DFT results

We ran r2SCAN+rVV10 on Ge2WSe7 in I4/mcm, No. 140 and found that its E_f is -0.05 eV per atom.
We ran r2SCAN+rVV10 on ScMoSbO6 in P-1 and found that its E_f is -2.43 eV per atom.
When the mercury selenide Hg2Se in P-3m1, No. 164 is calculated with r2SCAN+rVV10, the E_f is -0.09 eV per atom.
We ran r2SCAN+U on the nickel iridium oxide Ni2IrO5 in C2/m, No. 12 and found that its E_f is -0.70 eV per atom.